Pt2S3Se in #6 by revM11 => calculated widest DOS gap near the Fermi level E_F 4.921 eV, calculated energy separation between the highest filled and lowest empty states 4.921 eV
K2BaSnI6 in R3, Rb substituting for K (site 1 of 2), 1 in 6 by HSE06 => calculated widest DOS gap near the Fermi level E_F 3.619 eV, calculated energy separation between the highest filled and lowest empty states 3.619 eV